First-principles data

compound  space group  system  method  remark  result  observed
ordered Hg0.5Zn0.5Se0.5Te0.5  No. 156  (11-20) facet, 8.6-Å-thick slab  r²SCAN  -  surface energy 0.1 J/m²  -
Sc4PN3  No. 221  -  r²SCAN  -  volume 13 Å³ per atom  -
ThPbBr6  No. 163  -  MACE-MPA-0 (machine-learned potential)  -  shear modulus (Hill average) 7.18 GPa; Young's modulus (Hill average) 18.17 GPa; elastic constant C11 19.62 GPa; elastic constant C12 6.28 GPa; elastic constant C13 10.20 GPa; elastic constant C33 25.78 GPa  -
AuGaSe2  P42/m  (101) surface, 4.4 Å film  HSE06  -  calculated band gap 3.0 eV  -
Pb4Sn4S2Te3Se3  P2/m  -  vdW-DF3-opt1  -  volume 29 Å³ per atom  -
Hf2ZrCo2Si3  Cmcm  neutral Si vacancy (next to 2 Co, 4 Hf and 3 Zr), 48-atom cell  HSE06  -  density of states within about 0.4 eV of the Fermi level 0.487 states/eV per atom  -
SeS (selenium monosulfide)  No. 19  Cl_{Se} (site 2 of 2), substitution level 1/16  rVV10  -  net spin moment of the cell 1 μB; largest spin moment on one atom 0.279 μB  -
RbAgO2  C2/c  (100) surface, 13.1 Å film  r²SCAN  -  surface energy 0.5 J/m²  -
Pb6S5Te  No. 10  -  GGA-PBEsol  doubtful: the gap is so narrow that the bands may be crossed or inverted  calculated band gap 0.0 eV  -
β-gallium oxide  No. 12  Rh_{Ga} (6-fold site), substitution level 1/12  GGA-PBEsol  -  calculated widest gap near the Fermi level 0.942 eV; calculated gap between filled and empty levels 0.942 eV  undoped Ga2O3 (C2/m): band gap = 4.9 eV (bulk)
In4Al2P5As  No. 8  neutral As_{P} (site 4 of 5), simulation box of 48 atoms  AM05  -  calculated widest gap near the Fermi level 1.109 eV; calculated gap between filled and empty levels 1.109 eV  -
CaRh6As4  No. 187  Ge_{As} (9-fold site), substitution level 1/12  r²SCAN  -  substitution energy -0.3 eV  -
La2AgCu  -  (110) film, about 8 Å thick, with Li for the outermost Ag  GGA-PBEsol  -  work function 3.1 eV  -
SrGeF6 (strontium hexafluorogermanate)  No. 225  (110) facet, 11.9-Å-thick slab  PET-MAD-S 1.6 (machine-learned potential)  -  surface energy 0.6 J/m²  -
MnCoPtGa  No. 216  (110) facet, 6.3-Å-thick slab  HSE06  doubtful: it includes the strain energy of another functional's geometry  surface energy 1.7 J/m²  -
Ca2Cu2Sn  No. 15  -  r²SCAN  -  density of states within about 0.4 eV of the Fermi level 0.347 states/eV per atom  -